Calculated properties

beta-silicon carbide, W on the Si site, charge +1, 1 unpaired electron, no free-carrier scattering, 1e20 defects/cm³; HSE06 (partly with r2SCAN force constants) + T-matrix and Boltzmann transport (remark: the same calculation in r2SCAN missed its lab check on dopants that give free carriers; the defect's scattering is probably a little low; leaves out scattering by the defect's spin or reorientation; from a small supercell, whose images affect the defect strongly; the force constants are rough); κL at 200 K: 185 W/(m K); κL at 400 K: 134 W/(m K); κL at 600 K: 104 W/(m K)